First-principles data

| Compound | Space group | Method | Result |
|---|---|---|---|
| Li$_{2}$UZrO$_{6}$ | R3 | DFT-r2SCAN | O 2p orbital occupancy per atom 4.8; occupied O 2p band center relative to the valence band maximum -1.91 eV |
| C$_{10}$H$_{5}$F$_{3}$N$_{4}$S | P-1 | r²SCAN+rVV10 | C 2p orbital occupancy per atom 2.4; occupied C 2p band center relative to the valence band maximum -5.89 eV; H 1s orbital occupancy per atom 0.6; occupied H 1s band center relative to the valence band maximum -6.26 eV; N 2p orbital occupancy per atom 3.6; occupied N 2p band center relative to the valence band maximum -4.17 eV |
| Eu4Re6O19 | I23 | DFT-r2SCAN | Eu 5d orbital occupancy per atom 0.9; centroid of the occupied Eu 5d PDOS (E$_{F}$ = 0) -4.88 eV; Eu 4f orbital occupancy per atom 6.6; centroid of the occupied Eu 4f PDOS (E$_{F}$ = 0) -0.76 eV; Re 5d orbital occupancy per atom 4.4; centroid of the occupied Re 5d PDOS (E$_{F}$ = 0) -5.22 eV |
| Rb$_{3}$La(PO$_{4}$)$_{2}$ | P-3m1 | DFT-r2SCAN | P 3p orbital occupancy per atom 1.1; occupied P 3p band center relative to the valence band maximum -4.49 eV; O 2p orbital occupancy per atom 5.0; occupied O 2p band center relative to the valence band maximum -2.24 eV |
| La$_{2}$IrB$_{10}$ | Pbam | DFT-r2SCAN | B 2p orbital occupancy per atom 2.4; centroid of the occupied B 2p PDOS (E$_{F}$ = 0) -5.02 eV |
| Zr$_{5}$NbC$_{6}$ | C2/m | DFT-r2SCAN | Zr 4d orbital occupancy per atom 2.8; Nb 4d orbital occupancy per atom 3.7; C 2p orbital occupancy per atom 3.3; centroid of the occupied C 2p PDOS (E$_{F}$ = 0) -3.12 eV |
| RbCO3 | C2/c | DFT-r2SCAN | Rb 4p orbital occupancy per atom 6.0; occupied Rb 4p band center relative to the valence band maximum -8.33 eV; C 2p orbital occupancy per atom 1.4; occupied C 2p band center relative to the valence band maximum -5.32 eV; O 2p orbital occupancy per atom 4.6; occupied O 2p band center relative to the valence band maximum -2.76 eV |
| Li2In2Te3Se | C2 | r²SCAN+rVV10 | In 5s orbital occupancy per atom 1.1; occupied In 5s band center relative to the valence band maximum -5.65 eV; In 5p orbital occupancy per atom 1.7; Te 5s orbital occupancy per atom 1.7; occupied Te 5s band center relative to the valence band maximum -10.32 eV; Te 5p orbital occupancy per atom 4.6 |